Calculated properties

Crystal & Symmetry & System & Functional & Remark & Result \\
\hline
Fr2MnI5Cl & I4mm & - & r2SCAN & - & largest normal-mode wavenumber at the simulation cell's Brillouin-zone center 304.3 cm-1; largest local spin magnetic moment μ$_{spin}$ 3.529 Bohr magnetons; alloy formation enthalpy from the Fm-3m parent compounds Fr$_2$MnCl$_6$ and Fr$_2$MnI$_6$ 7.323 meV per atom \\
AgInGa$_4$Te$_4$Se$_4$ & P-42m & - & HSE06 & - & largest normal-mode wavenumber at the simulation cell's Brillouin-zone center 262.6 cm-1 \\
PdPt$_2$Cu & P4/mmm & - & r2SCAN & - & largest normal-mode wavenumber at the simulation cell's Brillouin-zone center 241.3 cm-1 \\
SrCaCdAsP & Cmc21 & - & HSE06 & - & largest normal-mode wavenumber at the simulation cell's Brillouin-zone center 275.3 cm-1 \\
K$_2$CaCdBi$_2$ & P-4m2 & - & r2SCAN & - & largest normal-mode wavenumber at the simulation cell's Brillouin-zone center 193.8 cm-1 \\
K2PbF6 & P-3m1 & - & r2SCAN & - & largest normal-mode wavenumber at the simulation cell's Brillouin-zone center 518.2 cm-1 \\
CsRb$_3$Pt$_2$H$_4$ & Amm2 & - & HSE06 & - & largest normal-mode wavenumber at the simulation cell's Brillouin-zone center 1972 cm-1 \\
CsRb$_3$AuBr$_3$ & Amm2 & - & r2SCAN & - & largest normal-mode wavenumber at the simulation cell's Brillouin-zone center 91.48 cm-1; alloy formation enthalpy from the Cmmm parent compounds Cs$_4$AuBr$_3$ and Rb$_4$AuBr$_3$ 3.666 meV per atom \\
Au3In & Pm-3m & - & SevenNet-0 (machine-learned potential) & - & largest normal-mode wavenumber at the simulation cell's Brillouin-zone center 113.3 cm-1 \\
Mg$_2$VAs$_3$ & Cmc2$_1$ & - & r2SCAN & - & largest normal-mode wavenumber at the simulation cell's Brillouin-zone center 351.0 cm-1 \\
W2Se3Te & Cm & - & rVV10 & doubtful: it relaxed to a cell whose proportions differ from the given one's by over 8% & largest normal-mode wavenumber at the simulation cell's Brillouin-zone center 274.0 cm-1 \\
Au2Pb2BiSb & P-4m2 & - & PET-OMAD-S (machine-learned potential) & - & largest normal-mode wavenumber at the simulation cell's Brillouin-zone center 113.3 cm-1; alloy formation enthalpy from the F-43m parent compounds AuPbSb and AuPbBi -3.018 meV per atom \\
Ba$_5$CaSr$_2$Ta$_4$O$_{18}$ & P-6 & - & r2SCAN & - & largest normal-mode wavenumber at the simulation cell's Brillouin-zone center 821.4 cm-1 \\
TiMnAu$_4$ & Cmmm & - & MACE-MPA-0 (machine-learned potential) & - & largest normal-mode wavenumber at the simulation cell's Brillouin-zone center 229.8 cm-1; alloy formation enthalpy from the I4/mmm parent compounds MnAu$_2$ and TiAu$_2$ -15.36 meV per atom \\
RbAg$_3$TeSe & P3m1 & - & PBEsol & - & largest normal-mode wavenumber at the simulation cell's Brillouin-zone center 253.4 cm-1; hole effective mass (harmonic mean over directions) 0.477 m_0; shear modulus (VRH average) 8.05 GPa; Young's modulus E in the Hill approximation 20.09 GPa; stiffness matrix element C11 34.51 GPa; stiffness matrix element C12 11.78 GPa \\
TlPF$_4$ & C2 & - & PBEsol & - & largest normal-mode wavenumber at the simulation cell's Brillouin-zone center 766.5 cm-1 \\
TlCu$_2$NbS$_4$ & Ama2 & - & SevenNet-0 (machine-learned potential) & - & largest normal-mode wavenumber at the simulation cell's Brillouin-zone center 413.8 cm-1 \\
MnGa$_2$S$_2$O$_2$ & C2 & - & HSE06 & not the ground state & largest normal-mode wavenumber at the simulation cell's Brillouin-zone center 627.0 cm-1; alloy formation enthalpy from the I-4 parent compounds MnGa$_2$S$_4$ and MnGa$_2$O$_4$ 40.87 meV per atom \\
MgSn$_2$GeO$_4$ & I4mm & - & r²SCAN+rVV10 & - & largest normal-mode wavenumber at the simulation cell's Brillouin-zone center 591.5 cm-1 \\
CaMnRhAs2 & F222 & - & PET-OMat-S (machine-learned potential) & - & largest normal-mode wavenumber at the simulation cell's Brillouin-zone center 279.9 cm-1 \\
Ni5Ge & P2/m & - & SevenNet-0 (machine-learned potential) & - & largest normal-mode wavenumber at the simulation cell's Brillouin-zone center 251.1 cm-1 \\
Sn$_5$GeSi$_4$C$_2$ & Cm & - & PBEsol & - & largest normal-mode wavenumber at the simulation cell's Brillouin-zone center 783.3 cm-1; alloy formation enthalpy from the Imm2 parent compounds Ge$_3$Si$_2$C and Sn$_3$Si$_2$C 40.72 meV per atom \\
Co$_2$Ni & P-3m1 & - & PET-OMat-S (machine-learned potential) & - & largest normal-mode wavenumber at the simulation cell's Brillouin-zone center 265.3 cm-1 \\
CuS$_2$Cl & C222$_1$ & - & HSE06+D3 & doubtful: it relaxed to a cell whose proportions differ from the given one's by over 8% & largest normal-mode wavenumber at the simulation cell's Brillouin-zone center 699.4 cm-1 \\
ScClI$_2$ & Cm & - & r²SCAN+D3(BJ) & - & largest normal-mode wavenumber at the simulation cell's Brillouin-zone center 430.1 cm-1 \\
Sc$_8$Si$_3$C$_3$ & C2 & - & r2SCAN & - & largest normal-mode wavenumber at the simulation cell's Brillouin-zone center 554.6 cm-1 \\
AgNCS & P2$_1$/m & - & LDA & doubtful: it relaxed to a cell whose proportions differ from the given one's by over 8% & largest normal-mode wavenumber at the simulation cell's Brillouin-zone center 2066 cm-1 \\
calcium dioxide (CaO$_2$) & C2/c & - & BLYP+D3(BJ) & - & largest normal-mode wavenumber at the simulation cell's Brillouin-zone center 814.9 cm-1 \\
CsRb3Au2HCl & Pm & - & HSE06 & - & largest normal-mode wavenumber at the simulation cell's Brillouin-zone center 456.4 cm-1; alloy formation enthalpy from the P2/m parent compounds Cs$_4$Au$_2$HCl and Rb$_4$Au$_2$HCl 1.388 meV per atom \\
HfVI6 & C2/m & -0.75% biaxial strain in the (0001) plane & CHGNet 0.3.0+D3(BJ) (machine-learned potential) & - & largest normal-mode wavenumber at the simulation cell's Brillouin-zone center 136.8 cm-1; total energy per atom referenced to zero strain 0.287 meV per atom; average in-plane stress (tensile positive) -0.197 GPa \\
wurtzite boron monoarsenide & P6$_3$mc & - & r2SCAN & - & largest normal-mode wavenumber at the simulation cell's Brillouin-zone center 718.5 cm-1 \\
AlGaSe5 & I-4 & - & HSE06 & - & largest normal-mode wavenumber at the simulation cell's Brillouin-zone center 387.6 cm-1; alloy formation enthalpy from the I4/m parent compounds Ga$_2$Se$_5$ and Al$_2$Se$_5$ 1.247 meV per atom \\